DFT results

compound & symmetry & system & method & remark & result \\
\hline
monoclinic RbAgHgSe₂ (rubidium silver mercury selenide) & C2/m, monoclinic & (010) slab, 8.8 Å thick film & HSE & - & ionization potential 4.71 eV \\
trigonal Ru₃Rh₂Co₅ intermetallic & P3m1, trigonal & Ga_{Co} center (site 5 of 5), doped with 6.67% gallium & OFR2 & - & average DOS within approximately ±0.4 eV of the Fermi level 1.175 states/eV per atom; DOS spin polarization near EF -8.45 %; total spin moment per cell 19.49 μB; highest spin magnetic moment among all atomic sites 1.791 μB \\
monoclinic Pb₃SSe₂ (010) & P2₁/m, monoclinic & 8.5 Å thick film & HSE & - & electron affinity (EA) 3.18 eV \\
cubic CrFeSi (chromium iron silicide) & F4̄3m, cubic & Bi_{Si} center, 1 in every 16 substituted & OFR2 & doubtful: the moment doesn't fit the electron count, so bands are partly filled on this k-mesh & theoretical energy separation between the highest filled and lowest empty states 0.000 eV \\